Calculated properties

When a chromium substitutional on silicon (Cr$_\text{Si}$) in orthorhombic disilicon dinitride oxide (Cmc2$_{1}$, orthorhombic) (charge +1, spin 1/2, about C1 symmetry, nucleus: Cr with 1 O at 1.70 Å and 3 N at 1.75 to 1.77 Å, part of the defect and with the most spin) is calculated with PBEsol on HSE06 geometries (remark: not checked against measurements), the eQV_zz/h at the ⁵³Cr nucleus is -18.3 MHz.